Crystal & Symmetry & System & Theory & Remark & Result \\
\hline
otherwise H-covered Si(001)-2×1 & - & band of the antisymmetric C-H stretch of CH3 bonded to Ge (2 modes per cell) at the reacting site after the step SiH3CH3(g) → SiH3* + CH3* (at the two atoms of one dimer (bare Ge and bare Ge)), 2.4 nm² cell & DFT-PBEsol & the product may have lower forms & mean length of the bonds involved in the stretch 1.101 Å \\
gas-phase dissociation InMe(acac) → InMe + acac & - & acac: acetylacetonato & r²SCAN-D4//ωB97X-D3(BJ) & not checked against measurements & bond strength (BDE, 0 K) 2.55 eV \\
C16 CuAl2 & - & Mn_Cu center & DFT-PBEsol & not checked against measurements & P_min, lowest principal value of the elastic dipole tensor P_ij (P > 0 for expansion) -2.6 eV; middle principal value of the elastic dipole tensor P_ij (positive = expands the crystal) 0.3 eV; largest principal value of the elastic dipole tensor (positive for lattice expansion) 0.3 eV \\
SrTiO3 crystallized in a perovskite lattice & - & (111) film, -1% epitaxial strain, C2/c structure, pseudocubic cell with a ≤ b ≤ c & r²SCAN+rVV10 & not checked against measurements; functionals disagree on whether it's polar; the soft mode is very sensitive to the pseudopotentials; its symmetry isn't settled; omits the quantum motion that keeps real SrTiO3 non-polar & ionic polarisation using formal charges 0.0 μC/cm2 \\
the gas-phase reaction MoCl2(OH)3 → MoCl2(OH)2 + OH & - & - & a collision-limit estimate on ωB97M(2)//PBE0-D3(BJ) & not checked against measurements & upper-limit estimate of log10(k_∞ / s⁻¹) at T = 200 °C -14.8; upper-limit estimate of log10(k_∞ / s⁻¹) at T = 300 °C -9.1; upper-limit estimate of log10(k_∞ / s⁻¹) at T = 400 °C -5.0 \\
N dangling bond (backed by two Si) with added H near the interface of SiO2 on Si3N4 & - & 6.6 Å deep in a-Si3N4, measured from interface 2 & DFT-r2SCAN & one site in one model; a lower structure may be missing; not checked against measurements & binding energy of H relative to a free H atom (positive if bound), charge state +1 before and after binding 4.06 eV; binding energy of H relative to a free H atom (positive if bound), charge state 0 before and after binding 4.59 eV; energy released on binding a free H atom, with the Fermi level at the valence-band maximum of amorphous Si3N4 4.35 eV; binding energy of H relative to a free H atom (positive if bound), Fermi level at midgap of amorphous Si3N4 3.76 eV; binding energy with respect to atomic H (positive = exothermic binding) at E_F = E_C of amorphous Si3N4 1.98 eV \\
wurtzite GaN & - & V_Ga–Si_Ga center, defect charge +1, electron spin 3/2, point symmetry ~C1 & PBEsol on HSE06 geometries & a state with opposed spins is lower; the ground state is unsure & N↑ − N↓ summed over all Ga atoms 0.01 electrons; N↑ − N↓ summed over all N atoms 2.99 electrons; N↑ − N↓ summed over all Si atoms 0.00 electrons \\
an isolated pair of neutral Cu and Pb atoms & - & lowest electronic state found, the interaction energy over the bare nuclei's repulsion & scalar-relativistic r²SCAN & not checked against measurements & screening function Φ(R = 0.8 Å) 0.0119; screening function Φ(R = 0.9 Å) 0.00826 \\
In-Ga-Zn oxide (amorphous, 1:1:4 metal atomic ratio) & - & O atom (neighbours Ga at 1.89 Å (which has 4 O), Zn at 1.91 Å (4 O), In at 2.13 Å (5 O); 2.3 Å from the defect) at an O vacancy (charge +2; the missing O was bonded to 1 In, 1 Ga and 1 Zn; nearest metals In at 2.3 Å, Zn at 2.5 Å, Ga at 2.7 Å, In at 3.4 Å and In at 3.5 Å) & HSE06 on r²SCAN geometries & such values missed their lab check; a learned potential made the glass & electric quadrupole coupling constant C_Q of the O-17 nucleus 5.42 MHz; asymmetry parameter η of the electric field gradient tensor 0.67 \\
gas-phase reaction GaCl3(PMe3) → GaCl3 + PMe3 & - & - & a collision-limit estimate on CCSD(T)//PBE0-D3(BJ) & not checked against measurements & upper-limit estimate of log10(k_∞ / s⁻¹) at T = 200 °C 2.2; upper-limit estimate of log10(k_∞ / s⁻¹) at T = 300 °C 5.0; upper-limit estimate of log10(k_∞ / s⁻¹) at T = 400 °C 7.0 \\
SiH2Cl2(a) → SiHCl2(a) + H(a) on the Ir(111) facet & - & - & harmonic transition-state theory on rev-vdW-DF2 & this method missed its lab check on barriers; it probably has a faster way to split; no saddle, as the path falls straight to the products; a reactant or product has no intact minimum & log10 of the reverse rate constant in s⁻¹ at 300 °C, per site at unit coverages 3.0 \\
D023 Al3Zr(114) / 2.6 O atoms per nm² / D023 Al3Zr(114) junction & - & bottom-up layer sequence, 0° between close-packed rows, leads aligned with one another & DFT-r2SCAN & this method missed its lab check; an idealized interface & minimum work of separation 2.39 J m-2 \\
elementary step RuO2* → RuO* + O* on N-covered Ru(0001) with 5.9 preadsorbed N atoms per nm² & - & supercell area of 1.02 nm² & rev-vdW-DF2 & this method missed its lab check on clean surfaces' barriers; any barrier to entering the layer is left out & transition-state energy relative to the gas-phase reactant -3.63 eV \\
amorphous In-Ga oxide (In:Ga = 1:5) & - & O atom (neighbours Ga at 1.88 Å (which has 4 O), Ga at 1.95 Å (6 O), In at 2.08 Å (5 O); H at 2.21 Å; 2.21 Å from the defect) at an O vacancy holding two H (charge +1; as two H on metals; the missing O was bonded to 1 In and 3 Ga; nearest metals Ga at 2.1 Å, Ga at 2.3 Å, In at 2.3 Å, Ga at 2.9 Å and In at 3.6 Å) & DFT-r2SCAN & a learned potential made the glass; the structure isn't a minimum in HSE06; this form is never the stable one in HSE06 & ¹⁷O Fermi contact term -28.7 MHz; ¹⁷O hyperfine principal value (smallest in magnitude) -11.2 MHz; ¹⁷O HFC tensor principal value of intermediate magnitude -11.8 MHz; ¹⁷O hyperfine coupling A_zz (largest-magnitude principal value) -63.2 MHz \\
LaScO3 crystallized in a perovskite lattice & - & (111) film, +2% epitaxial strain, P21/c structure, pseudocubic cell with a ≤ b ≤ c & DFT-PBEsol & the same calculation in r2SCAN+rVV10 missed its lab check; r2SCAN+rVV10 missed a lab check of how strain shifts anatase's soft mode & wavenumber of the soft transverse optical phonon polarised along a 152 cm-1; frequency of the b-polarised soft phonon 152 cm-1; soft-mode frequency along the c axis 128 cm-1; fractional soft-mode contribution to ε_ion along a 0.27; ratio of the soft-mode dielectric strength to the ionic permittivity along b 0.27; soft-mode share of the c-axis lattice permittivity 0.56 \\
the gas-phase dissociation SiMe2(NMe2)⁺ → SiMe(NMe2) + CH3⁺ & - & - & ωB97M-V//ωB97X-D3(BJ) & not checked against measurements & dissociation energy at 0 K 6.37 eV \\
amorphous HfO2 with 6.7 OH per nm² & - & tricarbonyl(trimethylenemethane)ruthenium adsorbed on a full inhibitor layer of aniline (bound by aniline + OH* → C6H6N* + H2O; 4.2 per nm²), less one molecule per cell,, 1.19 nm² cell & transition-state theory on r²SCAN+rVV10 & not checked against measurements; one patch of a glass that a learned potential made; with estimated vibrations & log10 of the molecular desorption rate constant in s⁻¹ at 150 °C 12.0 \\
N on O's site in amorphous In-Ga-Zn oxide (In:Ga:Zn = 3:1:1) & - & at an O site originally bonded to In at 2.06 Å, In at 2.06 Å, In at 2.17 Å & DFT-r2SCAN & a learned potential made the glass; not checked against measurements, and a related check on crystals missed; the RPA puts such levels lower in energy; one site in one model & E_c − ε(+/-) 0.33 eV \\
the gas-phase dissociative electron attachment e⁻ + SiMe3(OH) → SiMe2(OH)⁻ + CH3 & - & - & r²SCAN-D4//ωB97X-D3(BJ) & not checked against measurements & 0 K thermochemical limit for the reaction 2.92 eV \\
AlN(10-10) fully covered with Al–NH2 and N–H groups (one adsorbate per top-layer Al or N) & - & band of the N-H stretch of hydrogen-bonded NH bonded to Al and Hf (one mode per cell) at the reacting site after the step N-H* + HfCl4 → N-HfCl3* + HCl, 0.9 nm² surface cell & HSE06-D3(BJ) & the product may have lower forms & mean length of the bonds involved in the stretch 1.030 Å \\
shorted BaTiO3-based FeCAP (P4mm phase, (001) orientation) with Pt(001) electrodes & - & 17 cation planes thick, ending in BaO, fcc Pt strained to fit the film, abrupt single-domain model, planes counted from the interface that the polarization points away from & r²SCAN+rVV10 & not checked against measurements & out-of-plane polar cation–anion displacement in cation layer 13 0.15 Å; out-of-plane polar cation–anion displacement in cation layer 14 0.16 Å; out-of-plane polar cation–anion displacement in cation layer 15 0.16 Å; out-of-plane polar cation–anion displacement in cation layer 16 0.15 Å; out-of-plane polar cation–anion displacement in cation layer 17 0.18 Å \\
HfN & Fm-3m & V_N^0 center, referenced to elemental N & RPBE on rescaled r²SCAN geometries & not checked against measurements & formation energy E_f 2.50 eV \\
wurtzite GaN alloyed with Sc at 50% of cation sites, with Sc filling contiguous (0001) planes in turn & - & zero stress, Ga24Sc24N48 supercell, homogeneous polarization switching via the layered hexagonal phase & HSE06 on r²SCAN+rVV10 geometries & not checked against measurements & energy barrier for polarization reversal 111.9 meV per formula unit \\
CoZn13 & C2/m & r2SCAN structure, axes c < b < a & DFT-PBEsol & - & v_F (Fermi-surface average) 8.88 ×10⁵ m/s \\